crystal & method & valence offset (film less substrate) [eV] & conduction offset (film less substrate) [eV] \\
\hline
MgH2 (100)/cubic CdSe (110) interface & r2SCAN+rVV10 with HSE06 band edges & -1.46 & 2.03 \\